Calculated properties

| formula | space group | system | method | remark | result |
|---|---|---|---|---|---|
| Li2CaPbCl6 | No. 146 | neutral Ca_Li (site 2 of 2), periodic cell with 30 atoms | HSE06 hybrid DFT | - | calculated largest energy gap near the Fermi level 3.583 eV; calculated E_gap (HOMO-LUMO) 1.399 eV; total magnetic moment per cell 1 μ_B; maximum local spin moment 0.360 μ_B |
| RbKBa4Bi2O10 | No. 12 | - | r2SCAN+D4 | - | calculated electronic band gap 2.04 eV |
| Ir3PtCu4 | No. 12 | - | TPSS | - | near-Fermi-level density of states (DOS, window half-width ≈ 0.4 eV) 1.099 states/eV per atom |
| Ru2AuAl3 | - | (110) surface slab, thickness: approx. 11 Å, indexing: ordered cell, substitution: In for outermost Al | r2SCAN meta-GGA | - | electron work function 4.31 eV |
| SrCaSi | No. 216 | (1 1 0) surface plane, 7.8 Å thick | HSE12s | - | E_vac − E_CBM 3.02 eV |
| K3InBr4 | I4/mmm | neutral In vacancy, 32-atom cell | HSE06 hybrid DFT | - | calculated largest energy gap near the Fermi level 1.843 eV; calculated E_gap (HOMO-LUMO) 0.826 eV; total magnetic moment per cell 1 μ_B; maximum local spin moment 0.391 μ_B |
| AgNCO | No. 11 | Sb_O, 1 out of 8 | HSE06+D3(BJ) | doubtful: the result may have an error that comes from the set-up or the analysis | maximum local spin moment 0.131 μ_B |
| La4SnSbSe2 | No. 10 | neutral Sb_Se (site 1 of 2), pure-element reservoirs, 32-atom supercell | DFT (PBEsol) | - | ΔEf 1.72 eV |
| orthorhombic CsO4I | Pnma | (001) surface, 14.4 Å film | HSE03+SOC | - | ionization potential 8.43 eV |
| WSnS4 | No. 12 | 2D slab, 1-layer-thick film | SCAN+rVV10 | - | electron work function 6.08 eV |
| Nb5In | No. 123 | - | r2SCAN+SOC | - | near-Fermi-level density of states (DOS, window half-width ≈ 0.2 eV) 0.759 states/eV per atom |
| BaVF6 | No. 166 | (11-20) surface plane, 3.7 Å thick | HSE06 hybrid DFT | - | calculated electronic band gap 3.33 eV |
| Rb2LiCdF6 | No. 225 | - | SevenNet-0 (machine-learned potential) | - | cell volume per atom 16.0 Å³ per atom |
| Sc3FeC3 | No. 63 | neutral Va_Sc (site 2 of 2), periodic cell with 28 atoms | DFT (PBEsol) | doubtful: the cells may be in different spin or electronic states, so their differences needn't come from the stated change | spin polarisation of the electronic states near the Fermi level 0.43 %; total magnetic moment per cell 0.576 μ_B; maximum local spin moment 0.385 μ_B |
| V4Rh4Co | I4/mmm | Cu substituting for Rh, 1 in 12 | PET-OMat-S (machine-learned potential) | - | ΔE_sub 0.76 eV |
| ZrNb2VN4 | No. 44 | - | HSE06 hybrid DFT | - | calculated electronic band gap 0.00 eV |